DFT results

With RPBE//r2SCAN+rVV10, we obtain for the reaction O-SiMe3* + Hf(NEtMe)4 → O-Hf(NEtMe)3* + SiMe3(NEtMe) (inhibitor's displacement; following O-H* + SiMe3(NMe2) → O-SiMe3* + HNMe2; the grafted Si is bonded to one O of the surface) on α-cristobalite SiO2(101) surface with a single-silanol density of 4.9 nm⁻² (1.63 nm² supercell) (remark: not checked against measurements; includes a rearrangement after desorption; other bonds change too) an energy of desorption of the gaseous product of -2.87 eV.